formula, space group, system, method, remark, shortest Ta–Ta bond length at peak stress among bonds present in the unstrained crystal [angstrom], length of the longest original Ta–Ta bond at the stress maximum [angstrom]
Ta, "Im-3m, #229", "under a constant hydrostatic pressure of 8 GPa, in tension along [111], other stresses relaxed, stress and strain counted from the hydrostatic state", r²SCAN, past the first instability in r2SCAN, 2.75, 3.88